| compound | space group | case | theory | remark | result |
|---|---|---|---|---|---|
| orthorhombic Al3Sb2As | Cmcm, no. 63 | - | OFR2 | - | N(E) within ~0.4 eV of E_F 0.315 states/eV per atom; mixing energy relative to AlAs and AlSb in the P63/mmc structure 13.06 meV/atom |
| W5Ir4Ni | P4/mmm | - | PET-OMat-S (machine-learned potential) | - | lowest zone-center optical phonon frequency (negative if imaginary) 49.63 cm^-1 |
| tetragonal Pd2AgCu5 | I4/mmm, no. 139 | Au substitutional on Cu (next to 2 Ag, 6 Cu and 4 Pd), 1 out of 20 | PET-MAD-S 1.6 (machine-learned potential) | - | substitutional energy 0.03 eV |
| trigonal LaScPt2Ge2 | P-3m1, no. 164 | (10-10) surface plane, 11.3 Å thick film | DFT-r2SCAN | - | electron work function 4.72 eV |
| Pd4Sn | Fdd2 | (100) surface, 4.8 Å film | DFT-r2SCAN | doubtful: the cells may differ in a second way, such as a distortion that only some of them made, so their differences needn't come from the stated change | electron work function 5.00 eV |
| RbAlF2Cl2 | P4/mmm | - | DFT-r2SCAN | - | volume 19.1 Å^3/atom |
| tetragonal ScTi2Fe3 | P4/mmm, no. 123 | vanadium substitutional on Ti, 1 out of 8 | PET-OMAD-S (machine-learned potential) | - | substitutional energy 0.23 eV |
| monoclinic Ti5Pd2NiSi8 | Pm, no. 6 | - | DFT (LDA) | - | N(E) within ~0.4 eV of E_F 0.479 states/eV per atom |
| rhombohedral V7Zn | R-3m, no. 166 | - | vdW-DF3-opt2 | - | N(E) within ~0.4 eV of E_F 1.213 states/eV per atom |
| trigonal Ta4Cr2C3 | P3m1, no. 156 | neutral native Cr interstitial, 36 atoms per supercell | GAM | - | N(E) within ~0.4 eV of E_F 0.511 states/eV per atom |
| O3-NaTiS2 | - | - | HISS | - | N(E) within ~0.4 eV of E_F 0.480 states/eV per atom |
| tetragonal Na3AuO2 | P4_2/mnm, no. 136 | (100) surface plane, 14.5 Å thick film | DFT-PBEsol | - | CBM depth below vacuum 2.01 eV |
| tetragonal Ti3Zn2Ga | P4/mmm, no. 123 | (110) surface plane, 4.0 Å thick film | r2SCAN+D3(BJ)+SOC | - | N(E) within ~0.2 eV of E_F 1.630 states/eV per atom |
| trigonal Hf6N2O | P-31m, no. 162 | neutral Hf-site vacancy, 27 atoms per supercell | DFT-HSE06 | - | N(E) within ~0.4 eV of E_F 0.432 states/eV per atom |
| tetragonal NbSiSb | P4/nmm, no. 129 | (101) surface plane, 13.3 Å thick film | vdW-DF-C09 | - | electron work function 4.71 eV |
| orthorhombic Mg5Zn3O8 | F222, no. 22 | neutral F interstitial, 32 atoms per supercell | rev-vdW-DF2 | - | calculated HOMO-LUMO energy gap ΔE_HL 0.950 eV |
| monoclinic Ga5P2As2Sb | C2, no. 5 | In substitutional on Ga (next to 2 As and 2 P), 1 out of 15 | N12-SX | - | calculated max. energy gap near E_F 1.690 eV; calculated HOMO-LUMO energy gap ΔE_HL 1.690 eV |
| monoclinic In3AlGaPAs4 | C2, no. 5 | - | MACE-MPA-0 (machine-learned potential) | - | formation energy per atom -0.30 eV atom⁻¹ |
| cubic MgZrZn2 | Fm-3m, no. 225 | (110) surface plane, 16.1 Å thick film | PET-MAD-S 1.6 (machine-learned potential) | - | surface energy σ 1.28 J/m² |
| tetragonal TaAu2Cu | P4/mmm, no. 123 | (110) surface plane, 4.1 Å thick film | DFT-HSE06 | - | electron work function 4.41 eV |
| CrRu3 | P63/mmc | (0001) surface, 4.2 Å film | DFT (LDA) | - | calculated energy gap 0.00 eV |
| triclinic SiGe3N4O2 | P1, no. 1 | - | DFT-HSE06 | - | calculated max. energy gap near E_F 4.965 eV; calculated HOMO-LUMO energy gap ΔE_HL 4.965 eV |
| tetragonal Ba2Nb5O9 | P4/mmm, no. 123 | - | PBEsol+DMFT | - | largest long-lived d-shell local moment in the paramagnetic state 0.137 μ_B; highest instantaneous on-site magnetic moment of the d electrons 1.551 μ_B |
| monoclinic Cd3HgSeTe3 | Cm, no. 8 | (010) surface plane, 4.5 Å thick film | DFT-r2SCAN | - | CBM depth below vacuum 3.55 eV |